Calculated properties

When SrScAgS3 (Cmcm) (on the lattice of SrScAgSe3) is calculated with HSE06, the calculated smallest direct gap is 2.594 eV.

When ordered MgSi₀.₅Ge₀.₅Se₃ (R3) is calculated with HSE06, the calculated band gap is 1.08 eV.

We ran TPSS on AgYSSe (R3m) and found that its volume is 22.6 Å³/atom.

We ran LAK on AlB3N3Sb (R3m) and found that its density of states within about 0.2 eV of the Fermi level is 0.144 states/eV per atom.